{"compound": "gas-phase reaction InH2(OEt) → InH2(OH) + C2H4", "method": "PBE0-D3(BJ)", "remark": "not checked against measurements", "ΔH(298 K) of reaction [kJ mol⁻¹]": 64.8, "entropy of reaction at 298 K and 1 bar [J/(mol K)]": 144}
{"compound": "α-Al2O3", "space_group": "R-3c", "system": "C on Al's site next to interstitial O, in its lowest form at each charge", "method": "DD-r2SCAN", "remark": "not checked against measurements", "lowest principal value of the defect elastic dipole, q = -3, Fermi energy at the valence-band maximum (expansion positive) [eV]": 23.9, "intermediate principal value of the elastic dipole tensor (positive = expansive) for charge state -3, Fermi level at the VBM [eV]": 40.9, "P_max(q = -3, E_F = E_VBM), largest eigenvalue of the elastic dipole tensor (positive = expansion) [eV]": 52.6}
{"compound": "RuHCl3 adsorbed on the Al-terminated RuAl(100) surface", "method": "optB88-vdW//rev-vdW-DF2", "remark": "the same calculation in rev-vdW-DF2 missed its lab check", "formation energy, ΔE_form, using solid Ru, HCl gas and H2 gas as references [eV]": -4.51}
{"compound": "the reaction CH3N(CH3)CH2C(CH3)(O)O* → CH3N(CH3)CHC(CH3)(O)O* + H* on Cu(111)", "method": "RPBE//rev-vdW-DF2", "reaction barrier measured from the adsorbed reactant [eV]": 0.71}
{"compound": "polar orthorhombic Hf0.25Zr0.75O2 (space group 29) with cation-site Gd at 12.5% and compensating O vacancies on 3.12% of the O sublattice", "system": "cell and ions relaxed to zero stress, single Zr21Hf7Gd4O62 SQS cell, single-domain state, 1 along the long axis, 3 along P measured from the fluorite phase", "method": "r2SCAN+rVV10", "remark": "not checked against measurements; the polar phase is strongly distorted; a more distorted form of the stress-free polar phase is lower; linear only in small strains; functionals disagree widely", "piezoelectric strain coefficient d33,f of a laterally clamped film, along c [pm/V]": -3.51}
{"compound": "electron-induced dipolar dissociation of gaseous TaHF2 into F⁻ and TaHF⁺", "method": "ωB97M-V//ωB97X-D3(BJ)", "remark": "not checked against measurements; a ground state's spin is unsure", "0 K thermochemical threshold energy [eV]": 11.12}
{"compound": "exchange reaction Rh(CH2CHCH2)3(g) + Al(CH3)3(g) → Rh(CH2CHCH2)2(CH3)(g) + Al(CH2CHCH2)(CH3)2(g)", "method": "ωB97M-V//ωB97X-D3(BJ)", "Eckart κ(T) for the highest transition state at T = 100 °C": 1, "Eckart κ(T) for the highest transition state at T = 200 °C": 1, "Eckart κ(T) for the highest transition state at T = 300 °C": 1, "Eckart κ(T) for the highest transition state at T = 400 °C": 1}
{"compound": "bare Si(001)-2×1 surface with one Sn atom occupying the closest equivalent top-layer position that has no bond to the site", "system": "reaction AsH3(g) → AsH2* + H* (dissociative adsorption) at the two atoms of one dimer (bare Si and bare Si), 2.36 nm² supercell", "method": "rev-vdW-DF2//r2SCAN+rVV10", "remark": "not checked against measurements; the adsorbed state is at another site", "binding energy before reaction (negative if bound) [eV]": -0.84}
{"compound": "Ga-site Ge with added H close to the a-SiO2/a-InGaZnO4 interface", "system": "a-InGaZnO4 side of interface 1, d = 2.5 Å", "method": "HISS", "remark": "one site in one model; not checked against measurements", "DFT reaction energy of passivation against H2 molecules, E_F at mid-gap in amorphous InGaZnO4 (negative values exothermic) [eV]": -1.65}
{"compound": "InGaZnO4 with an amorphous structure", "system": "O atom (bonded to 2 In, 1 Ga and 1 Zn; 2.95 Å from the defect) at an O vacancy (charge 0; the missing O was bonded to 2 In and 2 Ga; nearest metals In at 1.6 Å, Ga at 2.0 Å, Ga at 2.4 Å, In at 2.6 Å and Zn at 2.9 Å)", "method": "DFT (r2SCAN)", "remark": "not checked against measurements; a learned potential made the glass; with the core hole its sign may differ", "initial-state contribution to the O 1s binding energy shift from the average over O atoms in the defect-free film [eV]": 0.02, "defect-induced initial-state shift in the O 1s binding energy of the same atom [eV]": 0.21}
{"compound": "gas-phase reaction Al(C2H5)2Br → Al(C2H5)Br + C2H5", "method": "a collision-limit estimate on CCSD(T)//PBE0-D3(BJ) with Lindemann falloff", "remark": "not checked against measurements", "log k upper limit (base 10, k in s⁻¹) at 300 °C and 100 Pa N2": -8.9}
{"compound": "(111) face of silicon with every top atom singly terminated by hydrogen and a subsequent HF loading of 1.7 nm⁻²", "system": "recoil ejection of SiHF2 from the surface, T = 0 K, supercell area 1.15 nm², outward normal recoil of the whole SiHF2 species, with its Si atom 0.65 Å deeper than the topmost atom and 1 Si–Si bond to the surface", "method": "DFT (r2SCAN)", "remark": "Bader's method divides the host's own bonds unreliably", "pre-kick Bader charge of the kicked Si [e]": 2.07, "pre-recoil average Bader net charge of the silicon atoms bonded to it [e]": 0.13}
{"compound": "amorphous Si3N4 with 4.3 NH2 and 4.3 NH per nm²", "system": "reaction RuO4 → RuO4* (in which the surface's Si-N bond parts) at a full inhibitor layer of 1,2,4-triazole (bound by triazole + NH2* → C2H2N3* + NH3; 3.4 per nm²), 1.16 nm² cell", "method": "optB88-vdW//r2SCAN+rVV10", "remark": "not checked against measurements; a structure isn't fully relaxed; from a constrained structure, not a true saddle; its edge-sharing tetrahedra may be unusually reactive; one patch of a glass that a learned potential made; the slab has a lower form", "TS energy relative to separated reactants [eV]": 2.71, "activation energy from the adsorbed state [eV]": 3.39, "E_TS(inhibited) − E_TS(uninhibited), each at its best site [eV]": 2.53}
{"compound": "Σ = 3 (111) symmetric tilt boundary about [1-10] in bcc molybdenum decorated with interstitial boron", "system": "30-site bicrystal, 4.5 Å wide at its narrowest, GBs every 14 Å, one B atom per 0.17 nm² of GB, strained along the GB normal at 0 K with lateral lattice constants fixed, ε = 0 at the pristine bicrystal length, positive = tensile", "method": "RPBE", "normal stress σ_n (ε = 0%) [GPa]": -8.4, "normal stress σ_n (ε = 3%) [GPa]": 3.1, "normal stress σ_n (ε = 6%) [GPa]": 12.3, "normal stress σ_n (ε = 9%) [GPa]": 19.5, "normal stress σ_n (ε = 12%) [GPa]": 24.7, "normal stress σ_n (ε = 15%) [GPa]": 28.4}
{"compound": "Al3Nb", "space_group": "I4/mmm, no. 139", "system": "migration of the oxygen interstitial, fastest direction, in the (001) plane, at 1 bar O2, assuming a dilute solution and no compound formation", "method": "PBEsol + harmonic transition-state theory on rescaled r2SCAN geometries and vibrations", "remark": "not checked against measurements; beyond the dilute limit, so only a formal value", "base-10 logarithm of the permeability in atoms per meter per second at 100 °C": 31.2, "base-10 logarithm of the permeability in atoms per meter per second at 400 °C": 25.2, "base-10 logarithm of the permeability in atoms per meter per second at 800 °C": 22.5}
{"compound": "bare anatase TiO2(101)", "system": "ordered monolayer of the carboxylic acid C12H24O2 (R-COOH → RCOO* + H*, R = undecyl, H* on a surface anion), 5.17 molecules per nm², 2 per cell", "method": "r2SCAN+rVV10 on rev-vdW-DF2 geometries", "remark": "this kind of calculation missed its lab check; such changes were mostly too negative", "work function shift relative to the uncoated surface, from the vacuum potential step in the absence of band bending [eV]": -0.80}